Compound	Case	Functional	Remark	C_Q (e²qQ/h) of ¹⁷O [MHz]
low-density amorphous structure of InGaZnO4 at 5.24 grams per cubic centimetre	O atom (bonded to 3 Zn; 2.93 Å from the defect) at an O vacancy (charge 0; the missing O was bonded to 1 In and 2 Zn; nearest metals Zn at 1.6 Å, In at 1.8 Å, Zn at 2.1 Å, Zn at 3.8 Å and In at 4.0 Å)	LAK on r2SCAN geometries	such values missed their lab check; a learned potential made the glass	4.03